r2SCAN meta-GGA run on NaCaCuSiC6 [P3m1] finished: volume = 13.8 Å³/atom
r2SCAN meta-GGA run on Tl2Cd3ZnO4(BO3)2 [Pbam] finished: volume = 12.3 Å³/atom
r2SCANh run on gallium arsenide (GaAs) finished: calculated least direct gap = 1.49 eV, density = 5.31 g/cm³, energy above competing phases = -482 meV/atom; vs measured: band gap 1.42 eV (sphalerite, 298 K), density 5.32 g/cm³ (semi-insulating)
r2SCAN+rVV10 run on CdGeN2 [I-42d] finished: volume = 13.0 Å³/atom
r2SCAN meta-GGA run on silver cobalt oxide (AgCo2O4) [P2/m] (remark: the magnetic order is undecided) finished: net moment = 0.14 μB/atom
HSE06 hybrid DFT run on YIn(BO3)2 [R-3] finished: net moment = 0.00 μB/atom
r2SCAN+rVV10 run on thallium yttrium scandium telluride (Tl2YScTe4) [R-3m] finished: volume = 32.6 Å³/atom
r2SCAN meta-GGA run on MnCo [P4mm] finished: volume = 12.2 Å³/atom
r2SCAN meta-GGA run on Cu-Au compound CuAu [Cmmm] finished: energy of formation = -0.06 eV/atom; vs measured: CuAu (phase not stated): formation enthalpy -4.46 kcal/mol, or -0.0967 eV/atom (298.15 K)
r2SCAN meta-GGA run on hafnium titanium silicide (HfTi3Si4) [Pm] finished: density = 5.88 g/cm³, energy above competing phases = 16 meV/atom, cohesive energy = 5.69 eV/atom, states at Fermi level = 0.24 per eV per atom
r2SCAN meta-GGA run on Zr-Pt-In compound Zr5Pt2In4 [Pnnm], (301) slab finished: work function = 4.10 eV
r2SCAN+rVV10 run on chalcopyrite BeSiSb2 [I-42d], (100) surface finished: ionization energy = 5.17 eV
r2SCAN meta-GGA run on scandium gallium sulfide (ScGaS3) [Pnma] finished: shear modulus = 21 GPa, Young's modulus = 53 GPa
r2SCAN meta-GGA run on Sc2MgN [P63/mmc], (10-10) surface finished: surface energy = 1.17 J/m2
DD-r2SCANH with spin-orbit coupling run on strontium silver technetium oxide (Sr2AgTcO6) [P21/c] finished: excess of the least direct gap over the band gap by DD-r2SCANH = 0.00 eV
r2SCAN meta-GGA run on zirconium thallium boride (Zr3Tl2B4) [C2/m] finished: energy of formation = -0.68 eV/atom
r2SCAN meta-GGA run on Ir6Ge2B [P-62m] finished: net moment = 0.00 μB/atom
r2SCAN meta-GGA run on Pd3Te2 [P21/m] finished: bulk modulus = 55 GPa
r2SCAN meta-GGA run on cobalt tungsten nitride (CoWN2) [P63/mmc] finished: energy of formation = -0.36 eV/atom
r2SCAN+rVV10 run on potassium neodymium sulfide (KNdS2) [R-3m], (10-14) slab finished: surface energy = 0.53 J/m2
r2SCAN meta-GGA run on Ca-Zn-Al compound CaZn3Al2 [P6/mmm] finished: density = 4.45 g/cm³, cohesive energy = 2.52 eV/atom, states at Fermi level = 0.308 per eV per atom
r2SCAN meta-GGA run on aluminum molybdenum nitride (Al5Mo7N14) [Cmcm], neutral nitrogen vacancy (V_N) finished: energy of a vacancy of the most electronegative element = 2.57 eV, change of the net moment by a vacancy = 0.00 μB
r2SCAN meta-GGA run on K8Tl3Ta2O6F9 [I4/mmm] finished: net moment = 0.00 μB/atom
DFT (PBEsol) run on Y3Rh2 [P4/mbm] finished: volume = 22.1 Å³/atom
HSE06 hybrid DFT run on Hg4ZnTe5 [R3m] finished: calculated band gap = 0.23 eV
HSE06 hybrid DFT run on Zn2TeSe [I-42d] finished: net moment = 0.00 μB/atom
RPBE run on Ti-Re-Ni-Ga compound Ti2ReNi2Ga [P-3m1] (remark: −1.81 eV on another face) finished: adsorption energy of CO by RPBE = -1.48 eV
r2SCAN+rVV10 run on RbNaLiAlAs2 [Pbcm], (100) slab finished: semilocal ionisation energy = 1.63 eV, semilocal electron affinity = -0.50 eV
r2SCAN meta-GGA run on niobium technetium oxide (NbTcO4) [Pbcn] finished: shear modulus = 115 GPa, Young's modulus = 300 GPa
r2SCAN meta-GGA run on HT-TiPtGe [Pnma] finished: volume = 15.6 Å³/atom
r2SCAN+rVV10 run on SiBAsO6 [C2] finished: electrons' distance to the next band at their edge = 1.37 eV, holes' least distance to the next band, among the states near their edge = 0.19 eV, hole mass in the lightest direction = 4.51 mₑ, hole mass in the heaviest direction = 19.58 mₑ, distance from the holes' edge to the other spin's = 0.00 eV, holes' distance to the next band at their edge = 0.43 eV
r2SCAN meta-GGA run on Al2TeO6 [Pnma], (101) slab finished: surface energy = 1.05 J/m2